When K2NpCl6 in C2/m is calculated with r²SCAN+rVV10, the electron effective mass at 8° from the normal to the ab plane is 8.0 m₀, the effective mass of electrons along the crystallographic b axis is 11 m₀ and the effective mass mn* for electrons 8° away from the a axis is 15 m₀.